[r2SCAN] interstitially incorporated Rh in amorphous ZrSiO4, charge +1, mean over cells' lowest sites (remark: a learned potential made the glass): Bader charge of Rh = 0.53 e, total magnetic moment = 0.0 Bohr magnetons
[r2SCAN on r2SCAN+rVV10 geometries] bare Rh(111), surface Rh atom (bonded to H and 9 Rh; level with the adsorbate-free surface's top heavy atom; one of 2 alike) beside reacted SiH2 (split into SiH (on Rh) and H (on Rh)), coverage 1.01 per nm² (remark: other products may be lower): initial-state Bader charge of Rh (no core hole) = 0.00 e, q_Bader(Rh) with the core hole (hole charge included) = -0.12 e
[r2SCAN] PtAl2 in Fm-3m, vacancy-mediated migration of rhodium, on Al's site, paired with a vacancy of Al: Bader charge on Rh in the most stable configuration = -1.31 e, magnetic moment of Rh in the lowest-energy state = 0 Bohr magnetons, ΔV_rel (ground state) = -10.3 Å^3, shortest Rh–Al interatomic distance in the most stable configuration = 2.57 Å, shortest Rh–Pt interatomic distance in the most stable configuration = 2.90 Å
[r2SCAN] interstitial Rh in OH-containing a-SiO2 at one OH group per six Si, charge +2, mean over cells' lowest sites (remark: the glass is a bond-switching model): Bader charge of Rh = 1.26 e, total magnetic moment = 2.3 Bohr magnetons